Relaxed structures from a DFT study of Sn on Zn's site next to a vacancy of Zn in ZnO (P63mc)

They can include metastable forms and reference structures, such as a clean host or a free molecule. Learned potentials proposed many of the starting structures, and made any amorphous part.

A periodic cell (O150SnZn148, charge +2, net moment 2 μB), relaxed in DD-r2SCAN (23.1% exact exchange):
299
Lattice="16.1289 0 0 -8.0644 13.968 0 0 0 15.5288" pbc="T T T"
Zn -0.061 1.922 0.022
Zn 3.292 1.939 0.046
Zn 6.474 1.873 0.016
Zn -1.618 4.664 0.003
Zn 1.612 4.675 0.007
Zn 4.848 4.672 0.004
Zn -3.216 7.415 0.024
Zn 0.003 7.447 0
Zn 6.442 7.433 0.004
Zn 9.679 7.424 0.016
Zn 8.031 10.147 0.046
Zn -4.799 10.157 0.035
Zn -1.584 10.226 0.046
Zn 1.616 10.241 0
Zn 4.822 10.234 0.007
Zn -3.131 13.045 0.035
Zn 0.035 13.045 0.024
Zn 3.216 13.037 0.003
Zn 6.369 13.06 0.022
O -6.448 13.034 1.651
O 0.002 1.851 1.965
O 3.231 1.855 1.982
O 6.45 1.861 1.976
O 9.68 1.861 1.961
O 12.913 1.857 1.961
O -1.605 4.648 1.968
O 1.615 4.647 1.971
O 4.835 4.651 1.969
O 8.064 4.656 1.961
O 11.293 4.655 1.961
O -3.224 7.447 1.984
O 0 7.447 1.966
O 3.228 7.448 1.963
O 6.454 7.455 1.969
O 9.678 7.451 1.976
O -4.842 10.229 1.99
O -1.614 10.244 1.999
O 1.615 10.244 1.966
O 4.847 10.246 1.971
O 8.074 10.242 1.982
O -3.215 13.047 1.99
O 0.003 13.036 1.984
O 3.236 13.034 1.968
O 6.462 13.04 1.965
Zn 1.614 0.908 2.539
Zn -4.841 12.107 2.532
Zn 8.085 12.116 2.539
Zn 4.851 0.936 2.627
Zn 8.072 0.935 2.596
Zn 11.292 0.932 2.584
Zn 14.511 0.934 2.612
Zn 0.004 3.723 2.603
Zn 3.226 3.73 2.611
Zn 6.454 3.729 2.592
Zn 9.678 3.724 2.582
Zn 12.903 3.723 2.584
Zn -1.606 6.511 2.596
Zn 1.616 6.518 2.585
Zn 4.838 6.518 2.589
Zn 8.062 6.513 2.592
Zn 11.29 6.509 2.596
Zn -3.22 9.302 2.622
Zn 0.011 9.305 2.597
Zn 3.227 9.31 2.585
Zn 6.447 9.309 2.611
Zn 9.679 9.298 2.627
Zn -1.602 12.105 2.622
Zn 1.622 12.103 2.596
Zn 4.842 12.103 2.603
O 1.613 0.9 4.502
O 9.677 3.725 4.55
O -4.862 12.119 4.506
O 8.091 12.12 4.502
O 4.829 0.928 4.589
O 8.063 0.933 4.561
O 11.294 0.931 4.551
O 14.528 0.924 4.573
O 0.005 3.707 4.567
O 3.223 3.711 4.573
O 6.451 3.724 4.557
O 12.905 3.721 4.551
O -1.612 6.514 4.561
O 1.614 6.515 4.552
O 4.841 6.517 4.555
O 8.065 6.519 4.557
O 11.288 6.518 4.561
O -3.233 9.317 4.585
O 0.003 9.31 4.562
O 3.229 9.312 4.552
O 6.462 9.321 4.573
O 9.675 9.321 4.589
O -1.622 12.109 4.585
O 1.617 12.107 4.561
O 4.856 12.11 4.567
Zn 0.021 1.846 5.187
Zn 3.202 1.85 5.188
Zn 6.454 1.865 5.179
Zn 9.682 1.864 5.17
Zn 12.906 1.861 5.171
Zn -1.612 4.648 5.172
Zn 1.612 4.658 5.176
Zn 4.839 4.655 5.175
Zn 8.067 4.655 5.172
Zn 11.291 4.651 5.17
Zn -3.226 7.442 5.178
Zn 0.003 7.445 5.174
Zn 3.226 7.449 5.169
Zn 6.452 7.449 5.175
Zn 9.676 7.445 5.179
Zn -1.605 10.238 5.18
Zn 1.618 10.242 5.174
Zn 4.836 10.243 5.176
Zn -4.841 10.265 5.184
Zn 8.063 10.27 5.188
Zn -6.453 13.037 5.206
Zn -3.246 13.027 5.184
Zn 0.006 13.04 5.177
Zn 3.233 13.04 5.172
Zn 6.476 13.026 5.186
O 6.449 1.863 7.15
O 9.678 1.863 7.14
O 12.907 1.86 7.14
O -1.613 4.65 7.142
O 1.611 4.657 7.143
O 4.836 4.653 7.145
O 8.064 4.656 7.142
O 11.289 4.655 7.14
O -3.229 7.447 7.149
O -0.001 7.448 7.143
O 3.225 7.45 7.138
O 6.453 7.453 7.145
O 9.675 7.451 7.15
O 1.614 10.244 7.143
O 4.837 10.244 7.143
O 0 13.04 7.148
O 3.231 13.039 7.142
O 0.025 1.844 7.165
O 3.195 1.846 7.168
O -1.61 10.241 7.151
O -4.843 10.267 7.172
O 8.063 10.278 7.168
O -6.46 13.041 7.172
O -3.249 13.028 7.172
O 6.48 13.024 7.165
Zn 4.836 0.943 7.739
Zn 14.514 0.932 7.747
Zn 0.001 3.723 7.747
Zn 3.221 3.727 7.749
Zn -3.221 9.307 7.739
Zn 6.447 9.314 7.749
Zn 9.666 9.308 7.739
Zn -1.606 12.103 7.739
Zn 4.841 12.106 7.747
Zn 8.068 0.936 7.757
Zn 11.29 0.934 7.753
Zn 6.452 3.73 7.756
Zn 9.677 3.725 7.755
Zn 12.9 3.723 7.753
Zn -1.611 6.513 7.751
Zn 1.614 6.52 7.754
Zn 4.836 6.52 7.751
Zn 8.06 6.515 7.756
Zn 11.288 6.512 7.757
Zn 0.008 9.307 7.755
Zn 3.225 9.31 7.754
Zn -4.864 12.12 7.802
Zn 1.618 12.106 7.751
Zn 1.608 0.912 7.853
Zn 8.078 12.119 7.852
O 4.837 0.937 9.727
O 8.06 0.931 9.732
O 11.285 0.933 9.725
O 14.506 0.936 9.723
O -0.001 3.726 9.722
O 3.221 3.729 9.726
O 6.448 3.727 9.73
O 9.675 3.726 9.727
O 12.899 3.728 9.725
O -1.614 6.522 9.725
O 1.611 6.521 9.726
O 4.834 6.521 9.724
O 8.06 6.52 9.73
O 11.288 6.522 9.732
O -3.226 9.318 9.726
O 0.001 9.311 9.729
O 3.222 9.311 9.726
O 6.445 9.314 9.726
O 9.671 9.31 9.727
O -1.618 12.103 9.727
O 1.609 12.105 9.725
O 4.837 12.105 9.722
O -4.877 12.127 9.821
O 1.613 0.879 9.857
O 8.109 12.131 9.857
Zn -4.842 10.24 10.244
Zn -3.226 13.041 10.244
Zn -0.027 1.877 10.331
Zn 3.238 1.885 10.331
Zn 6.459 1.873 10.336
Zn 9.676 1.865 10.34
Zn 12.889 1.87 10.338
Zn -1.619 4.658 10.33
Zn 1.607 4.665 10.334
Zn 4.838 4.664 10.334
Zn 8.064 4.656 10.337
Zn 11.287 4.655 10.34
Zn -3.225 7.443 10.33
Zn 0 7.447 10.336
Zn 6.444 7.446 10.334
Zn 9.672 7.437 10.336
Zn 3.223 7.451 10.338
Zn -1.602 10.237 10.328
Zn 1.615 10.244 10.336
Zn 4.828 10.244 10.334
Zn 8.051 10.221 10.331
Zn 0.006 13.039 10.33
Zn 3.221 13.04 10.33
Zn 6.425 13.053 10.331
Zn -6.433 13.026 10.616
O -0.054 1.913 12.311
O 3.234 1.902 12.318
O 6.451 1.867 12.317
O 9.668 1.866 12.314
O 12.883 1.874 12.312
O -1.635 4.671 12.304
O 1.602 4.666 12.31
O 4.845 4.661 12.309
O 8.066 4.655 12.312
O 11.283 4.662 12.314
O -0.008 7.449 12.312
O 6.45 7.441 12.309
O 9.673 7.447 12.317
O -3.235 7.453 12.311
O 3.222 7.451 12.313
O -4.839 9.977 12.252
O -1.602 10.237 12.312
O 4.824 10.247 12.31
O 8.034 10.215 12.318
O 1.61 10.25 12.312
O -0.007 13.043 12.311
O 3.202 13.048 12.304
O 6.381 13.058 12.311
O -2.996 13.17 12.252
Zn 1.582 1.075 12.838
Zn 7.924 12.06 12.838
O -6.546 13.091 12.766
Zn 8.07 0.938 12.937
Zn 11.278 0.937 12.929
Zn 14.484 0.95 12.925
Zn 6.457 3.742 12.932
Zn 9.677 3.725 12.931
Zn 12.892 3.732 12.929
Zn -0.023 3.775 12.929
Zn 3.223 3.783 12.931
Zn -1.613 6.516 12.931
Zn 1.61 6.529 12.93
Zn 4.832 6.522 12.928
Zn 8.052 6.504 12.932
Zn 11.287 6.509 12.937
Zn 0.028 9.296 12.935
Zn 3.215 9.309 12.93
Zn 6.399 9.285 12.931
Zn 1.615 12.107 12.931
Zn 4.783 12.1 12.929
Zn 4.832 1.05 12.985
Zn -3.118 9.258 12.993
Zn 9.571 9.258 12.985
Zn -1.512 12.039 12.993
O 4.832 0.927 14.925
O 8.062 0.927 14.907
O 11.294 0.927 14.903
O 14.529 0.923 14.9
O 1.63 0.992 14.904
O 0.004 3.739 14.901
O 3.226 3.744 14.901
O 6.447 3.722 14.903
O 9.677 3.725 14.902
O 12.909 3.724 14.903
O -1.608 6.517 14.9
O 1.612 6.522 14.9
O 4.835 6.52 14.899
O 8.065 6.524 14.903
O 11.293 6.522 14.907
O -3.19 9.287 14.928
O 0.004 9.309 14.903
O 3.222 9.31 14.9
O 6.435 9.301 14.901
O 9.678 9.32 14.925
O -1.574 12.086 14.928
O 1.616 12.102 14.9
O 4.828 12.094 14.901
O 8.02 12.06 14.904
O -4.72 12.037 14.993
Sn -6.382 12.996 15.07
Zn 9.682 1.865 15.523
Zn 12.893 1.868 15.524
Zn 8.066 4.655 15.523
Zn 11.29 4.65 15.523
Zn 3.223 7.451 15.524

A periodic cell (O150SnZn148, charge +1, net moment 1 μB), relaxed in DD-r2SCAN (23.1% exact exchange):
299
Lattice="16.1289 0 0 -8.0644 13.968 0 0 0 15.5288" pbc="T T T"
Zn -0.062 1.921 0.027
Zn 6.477 1.874 0.018
Zn -1.62 4.663 0.003
Zn 1.612 4.673 0.011
Zn 4.85 4.67 0.008
Zn 6.443 7.432 0.002
Zn 8.041 10.138 0.019
Zn -1.595 10.219 0.015
Zn 4.824 10.233 0.006
Zn 0.034 13.04 0.019
Zn 3.217 13.036 0.004
Zn -3.119 13.054 0.034
Zn 6.372 13.055 0.021
Zn 3.29 1.937 0.051
O -6.465 13.046 1.643
O -0.001 1.853 1.972
O 3.231 1.856 1.988
O 6.452 1.862 1.98
O 9.68 1.859 1.964
O 12.912 1.855 1.965
O -1.605 4.645 1.971
O 1.615 4.646 1.977
O 4.835 4.649 1.975
O 11.293 4.65 1.956
O 8.063 4.652 1.963
O -3.222 7.442 1.963
O 0.004 7.445 1.967
O 3.228 7.447 1.968
O 9.676 7.446 1.956
O 6.451 7.452 1.97
O -4.842 10.229 1.952
O -1.608 10.245 1.98
O 1.618 10.244 1.967
O 4.845 10.245 1.973
O 8.067 10.243 1.966
O 0.006 13.037 1.981
O 3.236 13.033 1.972
O 6.456 13.041 1.967
O -3.205 13.055 1.992
Zn 1.612 0.901 2.537
Zn -4.847 12.106 2.485
Zn 8.088 12.114 2.525
Zn 4.852 0.937 2.631
Zn 8.072 0.933 2.597
Zn 11.292 0.931 2.587
Zn 14.511 0.932 2.616
Zn 0.003 3.722 2.608
Zn 3.226 3.728 2.617
Zn 6.456 3.729 2.596
Zn 9.68 3.725 2.581
Zn 12.901 3.723 2.583
Zn -1.61 6.514 2.584
Zn 1.615 6.518 2.588
Zn 4.839 6.518 2.592
Zn 8.067 6.515 2.581
Zn 11.291 6.513 2.574
Zn -3.225 9.305 2.581
Zn 0.007 9.307 2.587
Zn 3.228 9.309 2.587
Zn 6.451 9.31 2.603
Zn 9.684 9.3 2.587
Zn -1.601 12.1 2.612
Zn 1.622 12.101 2.596
Zn 4.842 12.102 2.605
O 1.612 0.901 4.503
O 8.065 6.518 4.549
O 11.288 6.517 4.542
O -3.231 9.316 4.549
O -4.865 12.123 4.47
O 8.09 12.12 4.492
O 4.829 0.93 4.592
O 8.064 0.932 4.563
O 11.294 0.93 4.555
O 14.527 0.923 4.578
O 0.004 3.706 4.573
O 3.223 3.71 4.579
O 6.452 3.722 4.562
O 9.678 3.724 4.55
O 12.904 3.72 4.551
O -1.612 6.513 4.552
O 1.615 6.514 4.555
O 4.841 6.515 4.559
O 0.004 9.309 4.554
O 3.229 9.312 4.555
O 6.462 9.32 4.567
O 9.672 9.32 4.554
O -1.62 12.108 4.577
O 1.617 12.106 4.563
O 4.855 12.109 4.57
Zn -4.841 10.266 5.145
Zn 0.022 1.843 5.192
Zn 3.2 1.845 5.193
Zn 6.454 1.863 5.185
Zn 9.681 1.865 5.174
Zn 12.905 1.862 5.175
Zn -1.615 4.652 5.172
Zn 1.611 4.658 5.181
Zn 4.84 4.654 5.18
Zn 8.069 4.658 5.173
Zn 11.29 4.658 5.168
Zn -3.229 7.449 5.162
Zn -0.001 7.446 5.171
Zn 3.226 7.449 5.173
Zn 6.457 7.45 5.173
Zn 9.679 7.452 5.164
Zn -1.612 10.234 5.168
Zn 1.615 10.24 5.175
Zn 4.839 10.241 5.178
Zn 8.071 10.267 5.176
Zn -6.448 13.03 5.196
Zn -3.253 13.019 5.171
Zn 0.002 13.037 5.179
Zn 3.232 13.038 5.177
Zn 6.481 13.022 5.188
O 9.677 1.864 7.144
O 12.906 1.861 7.144
O -1.614 4.653 7.141
O 1.611 4.656 7.148
O 4.836 4.651 7.149
O 8.065 4.658 7.142
O 11.289 4.659 7.137
O -0.002 7.447 7.138
O 3.226 7.449 7.141
O -3.231 7.452 7.128
O 6.455 7.453 7.142
O 9.678 7.455 7.131
O -1.612 10.239 7.135
O 1.613 10.242 7.143
O 4.838 10.242 7.145
O -4.843 10.268 7.119
O -0.001 13.038 7.149
O 3.231 13.037 7.146
O 0.027 1.842 7.17
O 3.194 1.842 7.174
O 6.448 1.861 7.155
O 8.067 10.277 7.154
O -6.458 13.037 7.161
O -3.252 13.022 7.156
O 6.482 13.021 7.167
Zn 4.835 0.928 7.742
Zn -3.238 9.316 7.741
Zn 6.458 9.316 7.749
Zn 9.684 9.316 7.743
Zn -1.614 12.097 7.737
Zn 8.068 0.932 7.762
Zn 11.289 0.933 7.759
Zn 14.515 0.929 7.75
Zn -0.003 3.723 7.751
Zn 3.221 3.723 7.754
Zn 6.456 3.729 7.761
Zn 9.679 3.729 7.759
Zn 12.898 3.728 7.756
Zn -1.621 6.522 7.751
Zn 1.611 6.522 7.757
Zn 4.84 6.521 7.754
Zn 8.071 6.523 7.757
Zn 11.288 6.523 7.757
Zn -0.002 9.308 7.755
Zn 3.225 9.31 7.759
Zn -4.865 12.097 7.808
Zn 1.615 12.103 7.756
Zn 4.843 12.103 7.752
Zn 1.609 0.899 7.859
Zn 8.086 12.112 7.855
O 4.839 0.928 9.728
O 8.062 0.928 9.735
O 11.284 0.932 9.729
O 14.503 0.935 9.725
O -0.004 3.727 9.724
O 3.221 3.725 9.73
O 6.451 3.726 9.734
O 9.676 3.726 9.729
O 12.897 3.729 9.726
O -1.619 6.526 9.72
O 1.611 6.52 9.727
O 4.836 6.52 9.725
O 8.067 6.523 9.726
O 11.288 6.526 9.725
O -3.229 9.323 9.701
O 0 9.311 9.725
O 3.223 9.312 9.73
O 6.449 9.315 9.723
O 9.677 9.315 9.704
O -1.617 12.1 9.72
O 1.609 12.103 9.729
O 4.837 12.104 9.725
O -4.878 12.126 9.794
O 1.611 0.872 9.865
O 8.111 12.13 9.859
Zn -3.239 13.018 10.249
Zn -0.028 1.875 10.331
Zn 3.239 1.875 10.33
Zn 6.457 1.867 10.337
Zn 9.675 1.868 10.345
Zn 12.889 1.873 10.343
Zn -1.623 4.669 10.334
Zn 1.606 4.663 10.337
Zn 4.84 4.662 10.337
Zn 8.068 4.665 10.342
Zn 11.287 4.669 10.344
Zn -0.007 7.448 10.337
Zn 3.224 7.45 10.341
Zn 6.453 7.447 10.335
Zn -3.232 7.469 10.346
Zn -1.621 10.227 10.333
Zn 1.609 10.239 10.342
Zn 4.835 10.239 10.34
Zn 8.073 10.21 10.339
Zn -0.001 13.032 10.335
Zn 3.22 13.037 10.335
Zn 6.431 13.048 10.334
Zn 9.681 7.463 10.352
Zn -4.839 10.233 10.41
Zn -6.412 13.001 10.621
O -2.992 13.176 12.246
O -0.064 1.923 12.309
O 3.234 1.905 12.318
O 6.45 1.864 12.319
O 9.666 1.865 12.319
O 12.882 1.874 12.317
O -1.633 4.671 12.306
O 1.605 4.663 12.312
O 4.844 4.658 12.312
O 8.062 4.653 12.315
O 11.281 4.664 12.316
O -3.216 7.44 12.311
O 0.004 7.44 12.31
O 3.224 7.447 12.314
O 6.441 7.433 12.307
O 9.657 7.439 12.319
O -4.836 10.139 12.297
O -1.599 10.221 12.307
O 1.609 10.243 12.316
O 4.828 10.24 12.314
O 8.035 10.204 12.317
O -0.011 13.037 12.315
O 3.201 13.045 12.309
O 6.381 13.055 12.313
Zn 1.574 1.097 12.839
Zn 7.927 12.039 12.829
O -6.573 13.122 12.795
Zn 8.068 0.931 12.937
Zn 11.277 0.936 12.931
Zn 14.484 0.946 12.927
Zn 6.459 3.74 12.933
Zn 9.678 3.731 12.929
Zn 12.89 3.74 12.928
Zn -0.028 3.783 12.933
Zn 3.224 3.782 12.935
Zn -1.619 6.531 12.931
Zn 1.612 6.527 12.933
Zn 4.834 6.519 12.931
Zn 8.061 6.517 12.931
Zn 11.288 6.54 12.917
Zn -3.255 9.329 12.925
Zn 0.007 9.289 12.932
Zn 3.216 9.306 12.931
Zn 6.422 9.279 12.929
Zn 9.709 9.333 12.92
Zn 1.609 12.099 12.93
Zn 4.785 12.094 12.929
Zn 4.828 1.045 12.986
Zn -1.531 12.017 12.978
O 4.836 0.938 14.926
O 8.064 0.927 14.91
O 11.294 0.925 14.906
O 14.529 0.923 14.903
O 1.629 1.008 14.91
O 0.005 3.739 14.905
O 3.227 3.745 14.906
O 6.446 3.721 14.906
O 9.676 3.721 14.903
O 12.91 3.719 14.904
O -1.598 6.509 14.904
O 1.617 6.519 14.905
O 4.833 6.516 14.903
O 8.056 6.515 14.907
O 11.293 6.515 14.898
O -3.182 9.283 14.909
O 0.013 9.306 14.904
O 3.223 9.308 14.903
O 6.427 9.296 14.902
O 9.672 9.314 14.912
O -1.57 12.091 14.919
O 1.62 12.101 14.901
O 4.826 12.094 14.902
O 8.011 12.059 14.903
Sn -6.391 13.004 15.039
O -4.72 12.07 15.053
Zn 9.683 1.864 15.523
Zn 12.894 1.866 15.525
Zn 8.068 4.655 15.522
Zn 11.29 4.655 15.513
Zn -3.215 7.426 15.519
Zn 0.004 7.447 15.526
Zn 9.68 7.435 15.511
Zn 3.224 7.45 15.527
Zn -4.798 10.162 15.495
Zn 1.616 10.239 15.526

A periodic cell (O150SnZn148), relaxed in DD-r2SCAN (23.1% exact exchange):
299
Lattice="16.1289 0 0 -8.0644 13.968 0 0 0 15.5288" pbc="T T T"
Zn -0.054 1.918 0.025
Zn 3.303 1.935 0.025
Zn -1.617 4.661 0.005
Zn 1.613 4.674 0.011
Zn 4.85 4.672 0.008
Zn 6.443 7.432 0.008
Zn 3.223 7.451 0.002
Zn 8.04 10.14 0.025
Zn 4.823 10.234 0.011
Zn 3.219 13.037 0.005
Zn 6.376 13.055 0.025
O -6.479 13.053 1.637
O -0.003 1.856 1.972
O 3.227 1.861 1.972
O 6.457 1.867 1.962
O 9.686 1.861 1.959
O 12.914 1.856 1.968
O -1.604 4.644 1.975
O 1.614 4.649 1.979
O 11.295 4.649 1.959
O 4.835 4.654 1.977
O 8.067 4.654 1.967
O -3.22 7.438 1.962
O 0.005 7.443 1.968
O 3.229 7.448 1.973
O 9.676 7.442 1.962
O 6.451 7.454 1.977
O -4.844 10.215 1.952
O -1.607 10.24 1.963
O 1.62 10.242 1.968
O 4.845 10.246 1.979
O 8.066 10.242 1.972
O 0.013 13.038 1.962
O 3.24 13.034 1.975
O 6.455 13.042 1.972
O -3.205 13.055 1.952
Zn -4.845 12.109 2.439
Zn 1.616 0.899 2.525
Zn 8.093 12.119 2.525
Zn 4.853 0.932 2.591
Zn 8.07 0.931 2.576
Zn 11.292 0.932 2.586
Zn 14.514 0.932 2.619
Zn 0.005 3.722 2.611
Zn 3.226 3.724 2.609
Zn 6.456 3.725 2.586
Zn 9.681 3.722 2.581
Zn 12.903 3.723 2.586
Zn -1.609 6.514 2.585
Zn 1.615 6.518 2.591
Zn 4.839 6.518 2.596
Zn 8.066 6.514 2.586
Zn 11.293 6.513 2.576
Zn -3.221 9.306 2.571
Zn 0.004 9.31 2.579
Zn 3.227 9.31 2.591
Zn 6.452 9.311 2.609
Zn 9.684 9.299 2.591
Zn -1.605 12.104 2.571
Zn 1.618 12.104 2.585
Zn 4.843 12.103 2.611
O -4.868 12.122 4.436
O 1.613 0.902 4.494
O 8.066 0.932 4.545
O 11.29 6.516 4.545
O -3.23 9.316 4.541
O 0.005 9.309 4.548
O -1.618 12.107 4.541
O 8.09 12.12 4.494
O 4.83 0.932 4.557
O 11.295 0.931 4.556
O 14.529 0.923 4.583
O 0.005 3.706 4.576
O 3.223 3.711 4.573
O 6.452 3.723 4.555
O 9.68 3.723 4.551
O 12.905 3.72 4.556
O -1.611 6.513 4.554
O 1.615 6.514 4.559
O 4.841 6.517 4.564
O 8.066 6.518 4.555
O 3.23 9.312 4.559
O 6.462 9.321 4.573
O 9.672 9.319 4.557
O 1.618 12.107 4.554
O 4.857 12.111 4.576
Zn -4.838 10.275 5.134
Zn -3.253 13.019 5.134
Zn 0.029 1.841 5.194
Zn 3.207 1.841 5.181
Zn 6.451 1.857 5.168
Zn 9.676 1.861 5.172
Zn 12.906 1.861 5.179
Zn -1.613 4.653 5.177
Zn 1.614 4.656 5.183
Zn 4.841 4.65 5.178
Zn 8.067 4.654 5.173
Zn 11.29 4.657 5.172
Zn 3.226 7.449 5.178
Zn 6.458 7.45 5.178
Zn -3.228 7.454 5.163
Zn -0.001 7.45 5.173
Zn 9.681 7.453 5.168
Zn -1.613 10.243 5.156
Zn 1.611 10.244 5.173
Zn 4.839 10.242 5.183
Zn 8.074 10.27 5.181
Zn -6.438 13.029 5.189
Zn -0.005 13.036 5.163
Zn 3.229 13.038 5.177
Zn 6.484 13.022 5.194
O 6.447 1.858 7.133
O 9.675 1.862 7.141
O 12.907 1.86 7.148
O -1.612 4.653 7.146
O 1.614 4.656 7.149
O 4.837 4.651 7.146
O 8.064 4.656 7.141
O 11.289 4.658 7.141
O -0.001 7.45 7.14
O 3.226 7.449 7.145
O -3.23 7.453 7.128
O 6.455 7.453 7.146
O 9.679 7.455 7.133
O -1.613 10.243 7.118
O 1.612 10.244 7.14
O 4.839 10.242 7.149
O -4.84 10.273 7.106
O -3.252 13.023 7.106
O -0.005 13.038 7.128
O 3.229 13.037 7.146
O 0.031 1.841 7.173
O 3.196 1.841 7.157
O 8.068 10.279 7.157
O -6.451 13.036 7.153
O 6.485 13.02 7.173
Zn 4.837 0.912 7.743
Zn -3.235 9.325 7.74
Zn 9.693 9.323 7.743
Zn -1.629 12.107 7.74
Zn 8.059 0.927 7.762
Zn 11.285 0.933 7.762
Zn 14.519 0.929 7.755
Zn 0.002 3.722 7.756
Zn 3.225 3.714 7.755
Zn 6.454 3.717 7.761
Zn 9.677 3.725 7.762
Zn 12.899 3.728 7.762
Zn -1.62 6.526 7.757
Zn 1.609 6.522 7.762
Zn 4.841 6.517 7.757
Zn 8.073 6.52 7.761
Zn 11.291 6.525 7.762
Zn -0.009 9.317 7.756
Zn 3.221 9.313 7.762
Zn 6.461 9.318 7.755
Zn -4.843 12.108 7.815
Zn 1.603 12.108 7.757
Zn 4.842 12.105 7.756
Zn 1.621 0.895 7.861
Zn 8.099 12.116 7.861
O 4.838 0.93 9.7
O 8.059 0.927 9.728
O 11.284 0.933 9.731
O 14.505 0.937 9.729
O -0.002 3.726 9.728
O 3.221 3.724 9.727
O 6.451 3.721 9.727
O 9.677 3.724 9.731
O 12.899 3.729 9.731
O -1.618 6.525 9.723
O 1.61 6.52 9.731
O 4.836 6.52 9.726
O 8.067 6.52 9.727
O 11.291 6.525 9.728
O -3.225 9.322 9.695
O -0.002 9.313 9.722
O 3.222 9.314 9.731
O 6.449 9.316 9.727
O 9.678 9.313 9.7
O -1.621 12.1 9.695
O 1.604 12.106 9.723
O 4.836 12.106 9.728
O -4.87 12.123 9.777
O 1.615 0.87 9.865
O 8.118 12.134 9.865
Zn -0.018 1.871 10.335
Zn 3.261 1.865 10.338
Zn 9.664 1.861 10.35
Zn 12.888 1.871 10.348
Zn -1.62 4.669 10.34
Zn 1.612 4.66 10.343
Zn 4.843 4.655 10.337
Zn 8.063 4.657 10.346
Zn 11.285 4.668 10.35
Zn 6.454 7.446 10.337
Zn -0.008 7.456 10.343
Zn 3.223 7.451 10.343
Zn -1.625 10.25 10.34
Zn 1.603 10.246 10.343
Zn 4.834 10.241 10.343
Zn 8.08 10.212 10.338
Zn 3.211 13.036 10.34
Zn 6.435 13.048 10.335
Zn 6.44 1.849 10.354
Zn -3.231 7.478 10.352
Zn 9.683 7.465 10.354
Zn -4.83 10.253 10.41
Zn -3.23 13.024 10.41
Zn -0.028 13.027 10.352
Zn -6.38 12.995 10.624
O -0.055 1.919 12.313
O 3.245 1.918 12.317
O 6.463 1.902 12.319
O 9.668 1.864 12.321
O 12.885 1.872 12.321
O -1.628 4.669 12.311
O 1.61 4.666 12.317
O 4.845 4.673 12.31
O 8.063 4.656 12.316
O 11.284 4.662 12.321
O -3.211 7.436 12.315
O 0.007 7.448 12.315
O 6.439 7.435 12.31
O 9.649 7.42 12.319
O 3.224 7.45 12.316
O -4.857 10.075 12.285
O -1.594 10.232 12.307
O 1.618 10.238 12.315
O 4.828 10.24 12.317
O 8.026 10.198 12.317
O 0.019 13.03 12.315
O 3.207 13.042 12.311
O -3.089 13.136 12.285
O 6.375 13.056 12.313
Zn 1.601 1.097 12.828
Zn 7.914 12.032 12.828
O -6.601 13.123 12.811
Zn 4.846 0.92 12.924
Zn 8.043 0.917 12.916
Zn 11.273 0.933 12.929
Zn 14.492 0.945 12.928
Zn 6.453 3.738 12.936
Zn 9.673 3.727 12.927
Zn 12.893 3.739 12.929
Zn -0.018 3.779 12.933
Zn 3.238 3.772 12.934
Zn -1.614 6.534 12.931
Zn 1.611 6.53 12.935
Zn 4.831 6.523 12.935
Zn 8.053 6.51 12.936
Zn 11.291 6.543 12.916
Zn -3.243 9.35 12.915
Zn -0.002 9.313 12.929
Zn 3.215 9.307 12.935
Zn 6.417 9.277 12.934
Zn 9.691 9.311 12.924
Zn -1.655 12.102 12.915
Zn 1.599 12.098 12.931
Zn 4.782 12.094 12.933
O 8.071 0.93 14.901
O 11.3 0.926 14.907
O 14.532 0.922 14.906
O 1.628 1.011 14.907
O 4.839 0.95 14.916
O 0.006 3.738 14.908
O 6.449 3.735 14.913
O 9.68 3.723 14.905
O 12.913 3.719 14.907
O 3.226 3.756 14.909
O -1.596 6.505 14.907
O 1.617 6.52 14.908
O 4.832 6.522 14.909
O 8.054 6.515 14.913
O 11.294 6.513 14.901
O -3.182 9.277 14.905
O 0.019 9.301 14.905
O 3.226 9.307 14.908
O 6.425 9.296 14.909
O 9.661 9.301 14.916
O -1.561 12.085 14.905
O 1.633 12.097 14.907
O 4.83 12.093 14.908
O 8.003 12.052 14.907
Sn -6.396 13.005 15.015
O -4.745 12.051 15.104
Zn 6.472 1.871 15.516
Zn 9.68 1.861 15.514
Zn 12.898 1.865 15.526
Zn 8.07 4.652 15.524
Zn 11.293 4.654 15.514
Zn -3.212 7.426 15.514
Zn 0.003 7.449 15.525
Zn 9.68 7.428 15.516
Zn -4.803 10.145 15.49
Zn -1.594 10.232 15.515
Zn 1.615 10.24 15.525
Zn 0.027 13.036 15.514
Zn -3.123 13.055 15.49
